Calculated properties

At the HSE06+SOC level, CB electrons in MgGeO3 (space group P2_1/m) shows a thermoelectric power at 600 K and a carrier density of 1e+18 cm⁻³ of -464 uV/K, a thermoelectric power at 600 K and a carrier density of 1e+19 cm⁻³ of -269 uV/K and a thermoelectric power at 600 K and a carrier density of 1e+20 cm⁻³ of -104 uV/K.
At the r2SCAN+rVV10 level, Nb2CrS6 (space group C2/m) shows a root-mean-square displacement of sulfur atoms along a at 298 K of 0.101 Å, a S rms displacement from equilibrium along b, ⟨u_b²⟩^(1/2), at 298 K of 0.084 Å and a r.m.s. amplitude of thermal vibration of S along the c-axis at T = 298 K of 0.099 Å.
At the DFT (r2SCAN) level, alpha-Ta2C (300 K) (remark: metallic, and in good metals electrons carry most of the heat; the lattice part leaves out scattering by electrons, so may be too high) shows an electronic thermal conductivity LσT at room temperature (Wiedemann–Franz) of 52 W m⁻¹ K⁻¹, a phonon thermal conductivity (κ_ph) of 230 W m⁻¹ K⁻¹, an isotopically pure κ_ph of 230 W m⁻¹ K⁻¹, a lattice thermal conductivity of a polycrystal with 100 nm grains of 52 W m⁻¹ K⁻¹, a lattice thermal diffusivity (D_lat) of 98 mm²/s, a volumetric specific heat at constant volume of 2.38 MJ/(m³ K) and a heat-capacity-weighted anharmonic linewidth-to-frequency ratio in percent of 0.072. Experiment gives it a thermal conductivity of 36 W/(m K) (ceramic, 293 K, pressed and sintered).
According to r2SCAN+SOC, valence-band holes in LiGe2N3 (space group Cmc2_1) has a highest power factor normalised by the relaxation time at room temperature of 33 ×10¹⁰ W/(m K² s), a highest power factor normalised by the relaxation time at 600 K of 42 ×10¹⁰ W/(m K² s) and a highest power factor normalised by the relaxation time at 900 K of 41 ×10¹⁰ W/(m K² s).